Computed values

Calculations on ZrIr in Cmcm with AM05 yield a density of states within about 0.2 eV of the Fermi level of 0.804 states/eV per atom.

With r2SCAN, we obtain for Ta2NbRu in P4/mmm ((100)-plane biaxial strain: -0.75%) a density of states within about 0.2 eV of the Fermi level of 0.474 states/eV per atom, a mean Fermi velocity of 5.738 10⁵ m/s, an energy relative to the unstrained cell of 2.044 meV/atom and a mean in-plane stress, positive in tension of -2.578 GPa.

Calculations on AgPdSn2 in P4/mmm (constrained to the AgInSn2 lattice) with r²SCAN+SOC yield a density of states within about 0.2 eV of the Fermi level of 0.443 states/eV per atom and a mean Fermi velocity of 7.023 10⁵ m/s.

With HISS, we obtain for YTi3 in P63/mmc (on the lattice of YZr3) a density of states within about 0.2 eV of the Fermi level of 0.886 states/eV per atom.

With vdW-DF-cx, we obtain for HgCrF6 in R-3 a density of states within about 0.2 eV of the Fermi level of 0.806 states/eV per atom, a spin polarisation near the Fermi level of 100 % and a largest spin moment on one atom of 1.814 μB.

Calculations on AuCu in Pm-3m with PBEsol+SOC yield a density of states within about 0.2 eV of the Fermi level of 0.313 states/eV per atom.

Calculations on ZrTaRu2 in P4/mmm with TM yield a density of states within about 0.2 eV of the Fermi level of 0.810 states/eV per atom and a mean Fermi velocity of 3.766 10⁵ m/s.

Calculations on CrB in Cmcm with MS-B86bl yield a density of states within about 0.2 eV of the Fermi level of 0.605 states/eV per atom and a mean Fermi velocity of 3.577 10⁵ m/s.